Simulation summary

Within MACE-MPA-0 (machine-learned potential), a Na₆OTe₂(10-10) slab (P-3m1) (film 5.9 angstroms in thickness) is found to have a surface energy of 0.38 J m-2.
Neutral antisite phosphorus on the gallium sublattice (site 1 of 3) in In₄Ga₃P₃As₄ (Cm) (42-atom supercell) was studied in r²SCAN, where its average outward displacement of the defect's nearest neighbors equals 0.043 Å and its max. displacement of host atoms equals 0.217 Å.
Within r²SCAN, ruthenium incorporated on the silicon sublattice in orthorhombic silicon diselenide (1 out of 12) is found to have a theoretical widest DOS gap near the Fermi level E_F of 0.710 eV and a theoretical ε(lowest unoccupied) − ε(highest occupied) of 0.710 eV. When undoped SiSe2 (phase not stated) is measured, the band gap is 2.4 eV.
a Ti₂FePtSb₂(110) slab (I-42d) (film 6.4 angstroms in thickness) was studied in HSE06, where its average nearest-neighbor distance equals 2.416 Å, its z_max − z_min of the slab's atomic positions equals 4.878 Å and its closest atom–atom distance equals 2.146 Å.
Within HSE06, a neutral vacant nickel site (next to 8 Mo and 4 W) in ordered W₁.₅Mo₁.₅Ni (P4mm) (32-atom supercell) is found to have an electronic DOS in a window of about ±0.4 eV centered on the Fermi energy of 0.677 states/eV per atom.
Ti₂CoIn (C2/m) was studied in HSE06 (remark: doubtful: it includes the strain energy of another functional's geometry), where its ΔE_f equals -0.15 eV per atom.
Neutral antisite gold on the germanium sublattice (site 1 of 3) in Ca₂AuCu₃Ge₄ (P-4m2) (30-atom supercell) was studied in HSE06, where its electronic DOS in a window of about ±0.4 eV centered on the Fermi energy equals 0.321 states/eV per atom.
Within PBEsol, YHfN₂ (R-3m) is found to have an elastic stiffness coefficient c13 of 129.4 GPa, an elastic stiffness coefficient c33 of 425.3 GPa, an elastic stiffness coefficient c44 of 179.1 GPa, a ν_VRH of 0.206, a polycrystalline longitudinal elastic wave velocity v_l of 6.767 km/s and a S-wave velocity of the polycrystalline material of 4.116 km/s.
Sc₆PAs₅ (C2/m) was studied in HISS, where its electronic DOS in a window of about ±0.4 eV centered on the Fermi energy equals 0.070 states/eV per atom.
Hf6AlAs2 (P-62m) was studied in HSE06 (remark: doubtful: it includes the strain energy of another functional's geometry), where its ΔE_f equals -0.72 eV per atom.
Within PBEsol, Zr₆FeSn₂ (P-62m) is found to have an electronic DOS in a window of about ±0.4 eV centered on the Fermi energy of 1.042 states/eV per atom.
Pb substituting for Ga (site 2 of 3) in In3Ga3SeTe5 (Cm) (1 in 9) was studied in SCAN+rVV10 (remark: doubtful: it includes the strain energy of another functional's geometry), where its substitution energy equals 1.05 eV.
A neutral vacant silicon site (site 1 of 5) in GeSi₁₁ (C222) (Ge-rich environment, 24 atoms per supercell) was studied in r²SCAN, where its formation energy equals 3.73 eV.
Ag₃CuAl₃ (I4mm) was studied in MS-PBEl, where its electronic DOS in a window of about ±0.4 eV centered on the Fermi energy equals 0.275 states/eV per atom.
Within HSE06, a ScGeTe(100) slab (P4/nmm) (film 9.6 angstroms in thickness) is found to have a theoretical band-gap energy of 0.00 eV.
RaCd₂As₂ (P-3m1) was studied in PET-MAD-S 1.6 (machine-learned potential) (remark: without LO-TO splitting), where its ω_max(Γ) equals 154 cm^-1.
a NiCuTe(110) slab (F-43m) (film 6.1 angstroms in thickness) was studied in PBEsol, where its surface energy equals 0.95 J m-2.
monoclinic yttrium oxide (C2/m) was studied in HSE06, where its theoretical widest DOS gap near the Fermi level E_F equals 5.630 eV and its theoretical ε(lowest unoccupied) − ε(highest occupied) equals 5.630 eV. Measurements on Y2O3 (Ia-3) find a band gap of 5.5 eV.
A neutral Lu-on-Rh antisite in C15 LuRh2 (Fd-3m) (24-atom cell, Lu-rich) was studied in PBEsol, where its formation energy equals 0.15 eV.
Within r²SCAN, a neutral O vacancy (next to 2 Ru and 1 W) in RuWO5 (Pmma) (28-atom cell, from the pure elements) is found to have a formation energy of 3.35 eV.
Within PBEsol, a CrIr₂Zn(110) slab (P4/mmm) (film 3.8 angstroms in thickness) is found to have a theoretical band-gap energy of 0.00 eV.
Within HSE06, the (110) surface of MnFe2Ni2 (P4/mmm) (5.2 Å film) is found to have an electronic DOS in a window of about ±0.2 eV centered on the Fermi energy of 0.160 states/eV per atom, a spin polarisation near the Fermi level of 47.48 % and a largest single-site spin moment (m_max) of 4.315 Bohr magnetons.
Within PBEsol, ordered Sn₀.₅Ge₀.₂₅Si₀.₂₅ (Pm) is found to have a S-wave velocity of the polycrystalline material of 2.533 km/s and a Θ_D (elastic) of 277.4 K.
Indium incorporated on the gallium sublattice in Mg₂Ga₂Al₃ (C2/m) (1 out of 8) was studied in MS-PBEl, where its electronic DOS in a window of about ±0.4 eV centered on the Fermi energy equals 0.310 states/eV per atom.
Within HSE06, a neutral vacant selenium site in a sheet of ordered MoS₀.₅Se₀.₅Te (36-atom supercell) is found to have a thickness excluding van der Waals radii of 3.881 Å, an average outward displacement of the defect's nearest neighbors of -0.042 Å and a max. displacement of host atoms of 0.116 Å.
The (110) surface of Mg4GaSn5 (P4/mmm) (4.7 Å film) was studied in PET-MAD-S 1.6 (machine-learned potential), where its surface energy equals 0.46 J m-2.
Within r²SCAN, a Fe₅As(010) slab (Cmmm) (film 5.9 angstroms in thickness) is found to have a theoretical band-gap energy of 0.00 eV.
Arsenic incorporated on the silicon sublattice in YAu₂Si₂ (I4/mmm) (1 out of 10) was studied in r²SCAN, where its electronic DOS in a window of about ±0.4 eV centered on the Fermi energy equals 0.226 states/eV per atom.
Within MS1, neutral antisite gallium on the zirconium sublattice (8-fold site) in Zr₃Ru₄Ga (P4/mmm) (32-atom supercell) is found to have an electronic DOS in a window of about ±0.4 eV centered on the Fermi energy of 0.331 states/eV per atom.
an Y₂ScZr₃N₆(010) slab (C2/m) (film 14.7 angstroms in thickness) was studied in PBEsol, where its surface energy equals 2.56 J m-2.
an ordered In₀.₂Ga₀.₂Al₀.₆Sb(11-20) slab (R3m) (film 6.6 angstroms in thickness) was studied in SCAN+rVV10, where its ionization potential equals 4.99 eV.
Bismuth incorporated on the selenium sublattice (site 2 of 3) in HfPt₂S₃Se₃ (P3m1) (1 out of 12) was studied in r2SCAN+D3(BJ), where its a-axis lattice constant equals 3.632 Å, its c equals 16.66 Å, its mean dopant–neighbour distance over the 3 closest atoms equals 3.021 Å and its ΔV_atom/V_atom equals 0.767 %.